Calculated properties

Calculations on Au₂Zn₂Bi [I4/mmm] with r2SCAN yield an ε2 at 3 eV excluding the intraband (Drude) term of 11 and an ε2 at 5 eV excluding the intraband (Drude) term of 4.7.

With r2SCAN, we obtain for WC-type NbN [P-6m2] an ε2 at 3 eV excluding the intraband (Drude) term of 18 and an ε2 at 5 eV excluding the intraband (Drude) term of 9.9.

Calculations on YCuP₂ [P4/nmm] with r2SCAN yield an ε2 at 0.5 eV excluding the intraband (Drude) term of 21, an ε2 at 0.75 eV excluding the intraband (Drude) term of 21, an ε2 at 1 eV excluding the intraband (Drude) term of 12, an ε2 at 1.25 eV excluding the intraband (Drude) term of 10, an ε2 at 1.5 eV excluding the intraband (Drude) term of 12 and an ε2 at 2 eV excluding the intraband (Drude) term of 11.

With r2SCAN, we obtain for ErCo₆Ge₆ [P6/mmm] an ε2 at 0.5 eV excluding the intraband (Drude) term of 69, an ε2 at 0.75 eV excluding the intraband (Drude) term of 54, an ε2 at 1 eV excluding the intraband (Drude) term of 39, an ε2 at 1.25 eV excluding the intraband (Drude) term of 29, an ε2 at 1.5 eV excluding the intraband (Drude) term of 24 and an ε2 at 2 eV excluding the intraband (Drude) term of 16.

Calculations on SrCd2Ga2 [I4/mmm] with r2SCAN yield an ε2 at 3 eV excluding the intraband (Drude) term of 14 and an ε2 at 5 eV excluding the intraband (Drude) term of 4.3.

Calculations on ScPd₆Cu [Fm-3m] with r2SCAN yield an ε2 at 0.5 eV excluding the intraband (Drude) term of 68, an ε2 at 0.75 eV excluding the intraband (Drude) term of 31, an ε2 at 1 eV excluding the intraband (Drude) term of 31, an ε2 at 1.25 eV excluding the intraband (Drude) term of 27, an ε2 at 1.5 eV excluding the intraband (Drude) term of 21 and an ε2 at 2 eV excluding the intraband (Drude) term of 20.

Calculations on Ta₂NbSe₆ [C2/m] with r2SCAN+rVV10 yield an ε2 at 0.5 eV excluding the intraband (Drude) term of 14, an ε2 at 0.75 eV excluding the intraband (Drude) term of 14, an ε2 at 1 eV excluding the intraband (Drude) term of 17, an ε2 at 1.25 eV excluding the intraband (Drude) term of 12, an ε2 at 1.5 eV excluding the intraband (Drude) term of 12 and an ε2 at 2 eV excluding the intraband (Drude) term of 11.

With r2SCAN, we obtain for V₂MnCoIr₂Al₂ [P-4m2] an ε2 at 0.5 eV excluding the intraband (Drude) term of 71, an ε2 at 0.75 eV excluding the intraband (Drude) term of 42, an ε2 at 1 eV excluding the intraband (Drude) term of 23, an ε2 at 1.25 eV excluding the intraband (Drude) term of 21, an ε2 at 1.5 eV excluding the intraband (Drude) term of 18 and an ε2 at 2 eV excluding the intraband (Drude) term of 18.

With r2SCAN, we obtain for VFe₄Ni₃ [Immm] an ε2 at 0.5 eV excluding the intraband (Drude) term of 58, an ε2 at 0.75 eV excluding the intraband (Drude) term of 53, an ε2 at 1 eV excluding the intraband (Drude) term of 39, an ε2 at 1.25 eV excluding the intraband (Drude) term of 35, an ε2 at 1.5 eV excluding the intraband (Drude) term of 38 and an ε2 at 2 eV excluding the intraband (Drude) term of 39.

Calculations on Zr3SnB [Cmcm] with r2SCAN yield an ε2 at 0.5 eV excluding the intraband (Drude) term of 30, an ε2 at 0.75 eV excluding the intraband (Drude) term of 17, an ε2 at 1 eV excluding the intraband (Drude) term of 17, an ε2 at 1.25 eV excluding the intraband (Drude) term of 17, an ε2 at 1.5 eV excluding the intraband (Drude) term of 17 and an ε2 at 2 eV excluding the intraband (Drude) term of 17.

Calculations on ZnAl [R-3m] with r2SCAN yield an ε2 at 0.5 eV excluding the intraband (Drude) term of 115, an ε2 at 0.75 eV excluding the intraband (Drude) term of 72, an ε2 at 1 eV excluding the intraband (Drude) term of 49, an ε2 at 1.25 eV excluding the intraband (Drude) term of 40, an ε2 at 1.5 eV excluding the intraband (Drude) term of 43 and an ε2 at 2 eV excluding the intraband (Drude) term of 32.

With r2SCAN, we obtain for WMo3 [Cmcm] an ε2 at 3 eV excluding the intraband (Drude) term of 24 and an ε2 at 5 eV excluding the intraband (Drude) term of 26.